First-principles data

Within HSE06-D3(BJ), the band of the O-H stretch of OH bonded to Si (one mode per cell) at the reacting site after the step O-SiMe3* + SiCl4 → O-SiCl3* + SiMe3Cl (earlier: SiMe3(NMe2) binds at O-H and loses NMe2 as HNMe2) on hydroxylated (101) face of α-cristobalite SiO2 with 4.9 OH nm⁻² present as single silanols (1.6 nm² cell) (remark: such values missed their lab check in r2SCAN+rVV10; the product may have lower forms) is found to have a harmonic wavenumber of 3895 cm-1.